| formula | case | functional | remark | change in transition-state energy from the clean surface, with both energies relative to the gas [eV] |
|---|---|---|---|---|
| formation of NH2* and H* from NH3* on the Mo(110) slab with Cp preadsorbed at a surface density of 2.3 nm⁻² | slab cell with a surface area of 1.75 nm² | optB88-vdW//rev-vdW-DF2 | the same calculation in rev-vdW-DF2 missed its lab check on clean surfaces' barriers; the clean surface's cell may differ in width | 0.12 |
| the reaction Ru(PhEt)(chd)* + O* → Ru(cyclo[CH2CHCHCHCHCH])(PhEt)* + OH* on Ru(0001) precovered with 7.5 O per nm² | 1.59 nm² cell, PhEt: ethylbenzene, chd: 1,3-cyclohexadiene | r2SCAN+rVV10//rev-vdW-DF2 | the same calculation in rev-vdW-DF2 missed its lab check on clean surfaces' barriers; the clean surface's cell may differ in width | 0.27 |